DFT results

r2SCAN run on fcc Cu Σ5(310)[001] STGB (Mg on a host site at the boundary), one Mg atom per 0.20 nm² of GB area, tension normal to the GB at 0 K, lateral lattice parameters fixed, 40-site bicrystal, minimum width 3.6 Å, GB spacing 12 Å finished: mean lateral stress at the highest normal stress, tension positive = 10.2 GPa, shear stress on the boundary plane at the highest normal stress = 0.0 GPa